Computed values

the third transition state in the aqueous cleavage of the Si-N bond of Si(OH)3-NH2 (a cluster model of silicon nitride) by water (helped by H3PO4), 3 further explicit waters, etchant at 1 mol/L, associative path; at this point: Si-N breaks; ωB97M-V/SMD//B3LYP-D4; Si-N Wiberg bond order (bond to the leaving group) 0.20; intrinsic atomic orbital charge on the central Si 1.90 e; intrinsic atomic orbital charge on the leaving N -0.82 e
amorphous W2C with one W atom replaced by Mg, mean over sites; DFT (r2SCAN) (remark: a learned potential made the glass); Bader charge of Mg 1.63 e; Bader volume of Mg 4.9 Å³; magnetic moment of Mg 0.0 μB; distance from Mg to its nearest atom 2.24 Å
a regular Si-O bond near the interface of amorphous SiO2 on amorphous InGaZnO4 (model 2), 0.8 Å into the amorphous SiO2 from interface 2, total charge 0, reaction: Si-O + H2O → Si-OH + H-O; hybrid DFT (HSE06) (remark: one path at one site in one model; an end point may not be fully relaxed; not checked against measurements); energy of the initial state relative to the neutral site alone and H2O in the gas 0.02 eV
BaCu8As4 (I4/m), r2SCAN structure; PBEsol + Boltzmann transport with a constant mean free path (remark: not checked against measurements); transverse orbital magnetoresistance Δρ/ρ (averaged over three axes, with field times mean free path at 100 T nm) 2.0 %; transverse orbital magnetoresistance Δρ/ρ (averaged over three axes, with field times mean free path at 1000 T nm) 51 %; longitudinal orbital magnetoresistance Δρ/ρ (averaged over three axes, with field times mean free path at 100 T nm) 1.1 %; longitudinal orbital magnetoresistance Δρ/ρ (averaged over three axes, with field times mean free path at 1000 T nm) 21 %
bare TiN(100), reaction BuNH2 → C4H10N* + H* (by C-H scission, with the H going to the surface's N; BuNH2 = butylamine), 1.16 nm² cell, gas at 10 Pa; transition-state theory on rev-vdW-DF2//r2SCAN+rVV10 (remark: this method missed its lab check on sticking probabilities; with estimated vibrations); log10 of the rate constant of the reaction from the adsorbed state in s⁻¹ (250 °C) 1.2
ScAl7N8 (Cm), W on Al's site, an ordered alloy, on the 2a site with 4 N neighbours at a mean 1.91 Å; DFT (r2SCAN) (remark: this charge state isn't settled); Bader charge of the W atom (defect charge 0) 1.61 e
Li2BaSi (Pmmn), r2SCAN structure, axes a < c < b; PBEsol + Boltzmann transport with a constant mean free path (remark: not checked against measurements); transverse orbital magnetoresistance Δρ/ρ (averaged over three axes, with field times mean free path at 100 T nm) 1.6 %; transverse orbital magnetoresistance Δρ/ρ (averaged over three axes, with field times mean free path at 1000 T nm) 71 %; longitudinal orbital magnetoresistance Δρ/ρ (averaged over three axes, with field times mean free path at 100 T nm) 0.47 %; longitudinal orbital magnetoresistance Δρ/ρ (averaged over three axes, with field times mean free path at 1000 T nm) 6.3 %
Ge (Fd-3m) with B on 0.463% of the Ge sites (2.0×10²⁰ cm⁻³), periodic array of neutral dopants, at the undoped r2SCAN lattice, no spin-orbit coupling, conduction band edge taken at L; TASK on r2SCAN geometries (remark: not checked against measurements); Fermi level below the valence band edge 0.168 eV; Fermi level below the conduction band edge 0.941 eV
an isolated pair of neutral H and Cr atoms, lowest electronic state found, relative to the separate atoms; scalar-relativistic LDA (remark: not checked against measurements); interaction energy (0.25 Å apart) 386.5 eV; interaction energy (0.3 Å apart) 260.0 eV; interaction energy (0.35 Å apart) 178.8 eV; interaction energy (0.4 Å apart) 125.5 eV; interaction energy (0.45 Å apart) 89.78 eV; interaction energy (0.5 Å apart) 65.44 eV
6.25 cat.% Gd + 6.25 cat.% Sc co-doped tetragonal ZrO2 (P42/nmc) with compensating O vacancies on 3.12% of O sites, stress-free, one quasi-random Zr28Gd2Sc2O62 cell; hybrid DFT (HSE06) (remark: the same calculation in r2SCAN+rVV10 missed its lab check; the tetragonal cell is distorted, and is tetragonal only on average); mean static permittivity (at fixed strain) 30.5; lowest principal static permittivity (at fixed strain) 27.3; middle principal static permittivity (at fixed strain) 27.8; highest principal static permittivity (at fixed strain) 36.6
NH2/NH-terminated β-Si3N4(0001) with 6.0 NH2 nm⁻² and 6.0 NH nm⁻², C atom (bonded to 2 H, C and Al; one of 3 alike) of intact adsorbed AlEt3, coverage 0.67 per nm²; PBEsol ΔSCF on r2SCAN+rVV10 geometries (remark: not checked against measurements); core-level C 1s binding-energy shift (relative to C bonded to 2 H, C and Al in gaseous AlEt3) -2.38 eV
RuAl (Pm-3m), Mo on Al's site; DFT (r2SCAN); Bader charge of Mo 0.90 e; magnetic moment of Mo 0.0 μB; relaxation volume 3.2 Å³; shortest Mo-Ru distance 2.59 Å; shortest Mo-Al distance 3.00 Å
clean (0001) surface of ruthenium, (1-ethyl-1,4-cyclohexadiene)(ethylbenzene)ruthenium adsorbed on a full inhibitor layer of butanethiol (bound by BuSH → C4H9S* + ½ H2; 5.7 per nm²), less one molecule per cell,, 1.57 nm² cell; rev-vdW-DF2//r2SCAN+rVV10 (remark: not checked against measurements); molecular adsorption energy (negative if bound) -0.71 eV
methylated a-SiO2 representing SiOCH, with surface densities of 2.8 nm⁻² for Si-CH3 and 1.4 nm⁻² for OH, tricarbonyl(trimethylenemethane)ruthenium adsorbed, 1.45 nm² cell; optB88-vdW//r2SCAN+rVV10 (remark: not checked against measurements; one patch of a glass that a learned potential made; the slab may have a lower form); molecular adsorption energy (negative if bound) -0.78 eV
reaction Al(Me-amd)(C2H5)2* → Al(C2H5)2* + Me-amd* on Al-terminated θ-CuAl2(001), Me-amd: N,N'-dimethylacetamidinate; optB88-vdW//rev-vdW-DF2 (remark: this method puts whole depositions too far uphill); reaction energy (each species adsorbed separately) 0.35 eV
silicon impurity at the Σ5 (310)[001] symmetric tilt boundary in fcc aluminum, substituting for Al, 3.96 solute atoms per nm²; r2SCAN + Landauer transport (remark: this method missed its lab check on pure metals' clean boundaries; may not be converged); specific resistance added to the clean boundary's 0.024 fΩ m²; specific resistance 0.370 fΩ m²; mean electron reflection probability 34.7 %; Landauer conductance per area 0.9385 ×10¹⁵ S/m²
the reaction Rh(CH2CHCHCH2)(Cp)* + O* → Rh(Cp)* + CH2CHCHCH2O* on Rh(211); optB88-vdW//rev-vdW-DF2 (remark: the same calculation in rev-vdW-DF2 missed its lab check; the path may rise further; a much lower path may exist; only an estimate, as no saddle converged); activation barrier from the separately adsorbed reactants 1.64 eV
fluorinated α-Al2O3(0001), with 15.3 F per nm², ligand transfer F* + SiCl4 → Cl* + SiFCl3, which hands Cl to a top Al atom (originally bonded to 3 O and 3 F; already with 1 Cl in place of as many F), 1.37 nm² cell; HSE06-D3(BJ)//r2SCAN+rVV10 (remark: not checked against measurements; a surface atom is also pulled from its site); reaction energy (from the separated reactants to the adsorbed products, before desorption) 1.45 eV
AlAs, Mg substituting for Al (Mg_Al), charge -1; DFT (PBEsol); on-site force constant of Mg (in any direction) 6.9 eV/Å²
gas-phase reaction Al(CH3O)(CH3)2 → Al(CH3O) + C2H6; r2SCAN+rVV10//PBE0-D3(BJ) (remark: not checked against measurements); reaction enthalpy at 298 K 124.1 kJ/mol
[VO(C6H7O7)(OH)(H2O)]+ in water, octahedral, singlet, ligand bound by 1 alcohol O and 2 carboxyl O, protonated at carboxyl O ×3; ligand, in any protonation state: citrate; B3LYP-D4/C-PCM with 12 explicit outer waters; number of hydrogen bonds accepted from the outer waters 4
dissociation step *Si2 → 2 *Si on the (110) facet of NiAl terminated by both Al and Ni; r2SCAN+rVV10//rev-vdW-DF2 (remark: the same calculation in rev-vdW-DF2 missed its lab check; the saddle has no imaginary mode on a rigid slab); activation barrier from the adsorbed reactant 0.38 eV
R-type BN bilayer whose stacking order changes from Ab Bc to Ab Ca as one layer slides over the other, at -2% biaxial strain, sites lettered from the bottom, anions in capitals; DFT (LDA) (remark: not checked against measurements); lattice constant (fixed at the lone layer's with this strain) 2.440 Å; change in the electrostatic potential step (vacuum above minus below) -271.2 mV; switchable 2D polarization (half the magnitude of the change in the vertical dipole per area) 1.201 pC/m; sliding barrier 4.22 meV per unit cell; sliding barrier per area 0.818 meV/Å²; peak interlayer shear stress 289 MPa
Pd_S in free-standing monolayer penta-PdS2; dielectric-dependent range-separated hybrid r2SCAN; most stable charge with Fermi level in mid gap 0.00 e; highest stable charge 0.00 e; lowest stable charge -1 e
gas-phase dissociation Ru(CO)4(NCMe)⁺ → Ru(CO)4⁺ + MeCN, NCMe: acetonitrile; ωB97M-V//ωB97X-D3(BJ) (remark: not checked against measurements; far from the other functionals); dissociation energy at 0 K 1.56 eV
isolated system of one neutral lithium atom and one neutral iridium atom, lowest electronic state found, head-on collision, by centre-of-mass energy; scalar-relativistic Hartree-Fock (remark: not checked against measurements); distance of closest approach (at 300 eV) 0.537 Å; distance of closest approach (at 1000 eV) 0.3534 Å; distance of closest approach (at 3000 eV) 0.2214 Å
F–Si(100)(2×1) with one Si–F bond per dimer atom, Ga atom (in C4H10Ga; bonded to 2 C, and to F of the surface) of reacted GaEt3 (split into C4H10FGa (with F from the slab, with no bond to the surface) and C2H5 (on Si)), coverage 0.85 per nm²; PBEsol ΔSCF on r2SCAN+rVV10 geometries (remark: its lab check passed, but had no case like this; its calibration, in a metal, may not carry over; other products may be lower); core-level Ga 2p3/2 binding energy (from the vacuum level of the adsorbate-free surface, calibrated to one measured line) 1123.36 eV
the gas-phase protolysis Pt(CH3)2(cod) + HI → Pt(CH3)(cod)I + CH4, cod: 1,5-cyclooctadiene; ωB97X-D3(BJ); Pt-C distance (reacting bond in the first reactant) 2.06 Å; Pt-C Mayer bond order (reacting bond in the first reactant) 0.93; Hirshfeld charge on the Pt in the first reactant 0.36 e; H-I distance (reacting bond in the second reactant) 1.61 Å; H-I Mayer bond order (reacting bond in the second reactant) 0.99
gas-phase reaction Mo(NtBu)2(NMe2)2 + SiH4 → Mo(NtBu)2H(NMe2) + SiH3(NMe2); transition-state theory on PBE0-D3(BJ)//ωB97M-V (remark: not checked against measurements; a lower saddle may have been missed); log10 of the rate per molecule in s⁻¹ under 100 Pa of the co-reactant (200 °C) -3.3; log10 of the rate per molecule in s⁻¹ under 100 Pa of the co-reactant (300 °C) -2.5; log10 of the rate per molecule in s⁻¹ under 100 Pa of the co-reactant (400 °C) -1.9
gas-phase reaction GeMe3(NMe2) → GeMe2(NMe2) + Me; a collision-limit estimate on PBE0-D3(BJ) (remark: not checked against measurements); log10 of an upper bound on the high-pressure rate constant in s⁻¹ (200 °C) -15.8; log10 of an upper bound on the high-pressure rate constant in s⁻¹ (300 °C) -9.8; log10 of an upper bound on the high-pressure rate constant in s⁻¹ (400 °C) -5.6
C2 on a tetragonal MoSi2(110) surface terminated by both Mo and Si atoms; rev-vdW-DF2; shortest bond from adsorbate C to surface Si 2.09 Å; shortest bond from adsorbate C to surface Mo 2.10 Å; C-C bond length within the adsorbate 1.34 Å
4H-SiC, P substituting for C paired with the C vacancy (P_C–V_C), 4H polytype, charge +2, spin 1/2, on the quasi-cubic site of C and the quasi-cubic site of C, about C1 symmetry, nucleus: C with 4 Si at 1.87 to 1.90 Å, 4.96 Å from the atom with the most spin, mean of 2 alike; hybrid DFT (HSE06); principal ¹³C hyperfine value (smallest in size) 19.9 MHz; principal ¹³C hyperfine value (middle in size) 20.1 MHz; principal ¹³C hyperfine value (largest in size) 30.1 MHz; core-polarization part of the isotropic ¹³C hyperfine coupling -3.05 MHz